First-principles data

Compound & Space group & Case & Functional & Remark & Result \\
\hline
monoclinic HfO2 & P21/c & vacancy of Hf next to a vacancy of O, on the O site with 3 Hf neighbours at a mean 2.08 Å, net spin 0 μB at charge -2 and 1 μB at charge -3, in a metastable form at charge -3 & HISS & such barriers missed their lab check, and real ones can be far lower & classical electron capture barrier at charge -2 from the configuration coordinate diagram 0.12 eV \\
α-cristobalite SiO2(101) with 4.9 single silanols per nm² & - & N atom (in CH5GaN; bonded to 2 H and Ga; accepting an H bond from O) of the adsorbed product of the step O-GaMe2* + NH3 → O-GaMe(NH2)* + CH4 (earlier: GaMe3 binds at O-H and loses Me as CH4), coverage 0.61 per nm² & r²SCAN on r²SCAN+rVV10 geometries & the product may have lower forms & ground-state QTAIM charge of N -1.36 e; final-state partial charge on N from Bader analysis, including the charge of the core hole -1.26 e; change in adsorbate Bader electron population from the ground state to the core-hole state (overestimates electron transfer) 0.19 \\